r²SCAN run on Zr-Rh-Al compound ZrRh6Al5 [Cmmm, No. 65] finished: imaginary dielectric function ε_2 (interband only) at 0.5 eV = 38, imaginary dielectric function ε_2 (interband only) at 0.75 eV = 29, imaginary dielectric function ε_2 (interband only) at 1 eV = 26, imaginary dielectric function ε_2 (interband only) at 1.25 eV = 23, imaginary dielectric function ε_2 (interband only) at 1.5 eV = 18, imaginary dielectric function ε_2 (interband only) at 2 eV = 16
r²SCAN run on L12 AlHf3 finished: E_f = -0.24 eV per atom
r²SCAN run on monoclinic NbGdO4 finished: V_zz(Gd) = 6.45 ×10²¹ V/m², Gd quadrupolar asymmetry parameter η_Q = 0.37, magnitude of e²qQ/h at the Gd site = 198 MHz, highest pure quadrupole resonance frequency of gadolinium = 101 MHz, V_zz(Nb) = -10.2 ×10²¹ V/m², Nb quadrupolar asymmetry parameter η_Q = 0.39
r²SCAN run on CaPdUSe3 [P21/m] finished: average Bader volume per Ca atom = 14.2 Å^3, average Bader volume per Pd atom = 19.3 Å^3, average Bader volume per U atom = 20.8 Å^3, average Bader volume per Se atom = 31.1 Å^3